thermal ALD of TiSi2 on Si/Ti-terminated C54-TiSi2(131) (axes a < b < c) from TiCpCl3, then SiH3N(CH3)2, doses: 10 Pa for 2 s then 100 Pa for 10 s, with 5 s purges; a mean-field microkinetic model on r2SCAN+rVV10//rev-vdW-DF2 (worse than guessing on published processes) (remark: this model missed its lab check; the model has no sink for the precursor's carbon, so any that stays limits growth; saturation is unsure, as dense layers rebuild the surface; no growth of TiSi2, with solid Si3N4 favoured; that may be false, as this functional puts deposition too far uphill); net Si GPC at 200 °C: 0.00 atoms/nm²; net Ti GPC at 200 °C: 0.00 atoms/nm²; net Si GPC at 300 °C: 0.00 atoms/nm²; net Ti GPC at 300 °C: 0.00 atoms/nm²
thermal ALD of TiSi on Si-terminated TiSi(210) (axes b < c < a) from Ti(CH3)2Cp2, then SiCl4, then H2, doses: 10 Pa for 2 s then 100 Pa for 10 s then 100 Pa for 10 s, with 5 s purges; a mean-field microkinetic model on RPBE//rev-vdW-DF2 (worse than guessing on published processes) (remark: this model missed its lab check; growth from the precursor alone may be false; the model has no sink for the precursor's carbon, so any that stays limits growth; some by-products' volatility is assumed; no growth of TiSi; that may be false, as this functional puts deposition too far uphill); net Si GPC at 100 °C: 0.00 atoms/nm²; net Ti GPC at 100 °C: 0.00 atoms/nm²; net Si GPC at 200 °C: 0.00 atoms/nm²; net Ti GPC at 200 °C: 0.00 atoms/nm²; net Si GPC at 300 °C: 0.00 atoms/nm²; net Ti GPC at 300 °C: 0.00 atoms/nm²